tetragonal Hf₃Mn₂Pt [P4/mmm]; r²SCAN; elastic constant (C11) 334 GPa; elastic constant (C12) 108 GPa; elastic constant (C13) 109 GPa; elastic constant (C33) 330 GPa; elastic constant (C44) 64.0 GPa; elastic constant (C66) 77.7 GPa
tetragonal La₂Pd₉Sc [P4/mmm]; r²SCAN; elastic constant (C11) 185 GPa; elastic constant (C12) 98.2 GPa; elastic constant (C13) 103 GPa; elastic constant (C33) 184 GPa; elastic constant (C44) 55.0 GPa; elastic constant (C66) 55.9 GPa
hexagonal AlMgZn [P6̄2m]; r²SCAN; elastic constant (C11) 106 GPa; elastic constant (C12) 58.0 GPa; elastic constant (C13) 45.6 GPa; elastic constant (C33) 104 GPa; elastic constant (C44) 38.7 GPa
orthorhombic CaNi₂O₅ [Pmmn]; r2SCAN+U; elastic constant (C44) 15.6 GPa; elastic constant (C55) 25.9 GPa; elastic constant (C66) 58.9 GPa
HgZn2S3 [Fdd2]; r²SCAN; elastic constant (C11) 114 GPa; elastic constant (C12) 38.0 GPa; elastic constant (C13) 60.2 GPa; elastic constant (C22) 117 GPa; elastic constant (C23) 60.2 GPa; elastic constant (C33) 91.0 GPa
monoclinic K₂NiO₆Pd₂ [C2/m]; r2SCAN+U; elastic constant (C11) 217 GPa; elastic constant (C12) 72.9 GPa; elastic constant (C13) 48.8 GPa; elastic constant (C22) 209 GPa; elastic constant (C23) 43.7 GPa; elastic constant (C33) 134 GPa
monoclinic CuLa₂OP₂ [C2/m]; r²SCAN; elastic constant (C46) -15.7 GPa
VCrP2 [P-3m1]; r²SCAN; elastic constant (C11) 195 GPa; elastic constant (C12) 42.9 GPa; elastic constant (C13) 85.9 GPa; elastic constant (C33) 287 GPa; elastic constant (C44) 162 GPa; elastic constant (C14) 5.4 GPa
tetragonal AlRu₅Zr₄ [P4/mmm]; r²SCAN; elastic constant (C11) 362 GPa; elastic constant (C12) 107 GPa; elastic constant (C13) 109 GPa; elastic constant (C33) 383 GPa; elastic constant (C44) 69.8 GPa; elastic constant (C66) 80.9 GPa
stibioclaudetite (AsO₃Sb); r2SCAN+rVV10; elastic constant (C44) 15.0 GPa; elastic constant (C55) 23.3 GPa; elastic constant (C66) 21.3 GPa; elastic constant (C15) -4.4 GPa; elastic constant (C25) 4.0 GPa; elastic constant (C35) -2.1 GPa
rhombohedral Mo₂Ta₂W₃ [R3̄m]; r²SCAN; elastic constant (C11) 431 GPa; elastic constant (C12) 188 GPa; elastic constant (C13) 211 GPa; elastic constant (C33) 388 GPa; elastic constant (C44) 138 GPa; elastic constant (C14) -19.4 GPa
ZrNiRhPt [Pmmm]; r²SCAN; elastic constant (C11) 338 GPa; elastic constant (C12) 167 GPa; elastic constant (C13) 168 GPa; elastic constant (C22) 315 GPa; elastic constant (C23) 151 GPa; elastic constant (C33) 328 GPa